Simulation summary

Within r²SCAN, RhIn2 (No. 225) is found to have an enthalpy of formation of -0.40 eV per atom. Rb2Cu2STe (Amm2) was studied in SCAN, where its enthalpy of formation equals -0.76 eV per atom. Pb3MnBi2O9 (No. 164) was studied in r²SCAN, where its net spin moment equals 0.22 μB/atom. Within HSE, Mg4PdHg2 (No. 166) is found to have a softest optical mode frequency at q = 0 (negative if unstable) of 44.73 cm^-1.